DFT results

4H-SiC, B on the Si site paired with S on the C site, 4H polytype, charge 0, spin 1/2, on the hexagonal site of C and the hexagonal site of Si, about Cs symmetry, nucleus: C with 4 Si at 1.84 to 1.89 Å, 1.84 Å from the atom with the most spin | PBEsol on HSE06 geometries (remark: the cell is far too small for this state; sensitive to the k-mesh) | local spin population from Voronoi analysis: 0.018 electrons
ordered Hf0.5Zr0.5O2 (Pc), Si on the Hf site paired with a H interstitial, polar orthorhombic phase, Hf and Zr in alternate (001) planes, charge 0, spin 1/2, about C1 symmetry, nucleus: Si with 3 O at 1.64 to 1.66 Å, part of the defect and with the most spin | DD-PBE0 on HSE06 geometries (remark: this charge is never the stable one) | local spin population from Voronoi analysis: 0.389 electrons
monoclinic HfO2 (P21/c), Si on Hf's site next to W on Hf's site, charge 0, spin 1, about C1 symmetry, nucleus: Hf with 7 O at 2.03 to 2.30 Å, 3.32 Å from the atom with the most spin | r2SCAN on HSE06 geometries | local spin population from Voronoi analysis: 0.005 electrons
diamond cubic Si (Fd-3m), Au on Si's site next to interstitial Mn, charge 0, spin 2, about Cs symmetry, nucleus: Si with 4 Si at 2.32 to 2.36 Å, 4.83 Å from the atom with the most spin | PBEsol on HSE06 geometries (remark: sensitive to the k-mesh) | local spin population from Voronoi analysis: 0.050 electrons
zircon-type HfSiO4, P on the Si site paired with Ti on the Hf site, charge -3, spin 1, about C1 symmetry, nucleus: P with 3 O at 1.56 to 1.60 Å and 1 Si at 2.33 Å, part of the defect, 2.88 Å from the atom with the most spin | DD-PBE0 on HSE06 geometries | local spin population from Voronoi analysis: 0.011 electrons
GaN, Os on the Ga site, charge +3, spin 1, about C3v symmetry, nucleus: Ga with 4 N at 1.94 to 1.96 Å, 4.55 Å from the atom with the most spin, mean of 3 alike | r2SCAN on HSE06 geometries | local spin population from Voronoi analysis: 0.001 electrons
monoclinic ZrO2 (P21/c), Al on Zr's site next to Cl on O's site, charge -1, spin 1/2, on the O site with 3 Zr at a mean 2.09 Å, about C1 symmetry, nucleus: Zr with 7 O at 2.05 to 2.30 Å, 3.29 Å from the atom with the most spin | r2SCAN on HSE06 geometries | local spin population from Voronoi analysis: 0.044 electrons
α-Al2O3 (R-3c), Re on Al's site, charge +2, spin 1, about C1 symmetry, nucleus: Re with 6 O at 1.88 to 2.00 Å, part of the defect and with the most spin | r2SCAN on HSE06 geometries | local spin population from Voronoi analysis: 1.432 electrons
Ge, substitutional Ga paired with substitutional N, at the measured lattice, charge -1, spin 1/2, about C3v symmetry, nucleus: Ge with 1 N at 2.08 Å and 3 Ge at 2.50 Å, with the most spin, mean of 3 alike | HSE06 (remark: the cell is far too small for this state; sensitive to the k-mesh) | local spin population from Voronoi analysis: 0.078 electrons | l = 0 projected spin population in the atom's PAW sphere: 0.018 electrons | atomic p spin population ρp (PAW sphere): 0.023 electrons | Nd↑ − Nd↓ in the atom's PAW sphere: 0.002 electrons
hexagonal La2O3 (P-3m1), Hf on La's site next to a vacancy of La, charge -3, spin 1/2, about C1 symmetry, nucleus: Hf with 5 O at 1.99 to 2.13 Å, part of the defect, 4.05 Å from the atom with the most spin | DD-PBE0 on HSE06 geometries (remark: not fully relaxed; probably depends on the cell's size) | local spin population from Voronoi analysis: 0.011 electrons
alpha-quartz SiO2 (P3221), Os on the Si site, charge -1, spin 3/2, about C2 symmetry, nucleus: Os with 4 O at 1.93 to 1.94 Å, part of the defect and with the most spin | DD-PBE0 on HSE06 geometries | local spin population from Voronoi analysis: 2.336 electrons
diamond (C), substitutional Ti, charge +1, spin 1/2, about C1 symmetry, nucleus: C with 4 C at 1.53 to 1.55 Å, 3.63 Å from the atom with the most spin | r2SCAN on HSE06 geometries | local spin population from Voronoi analysis: 0.012 electrons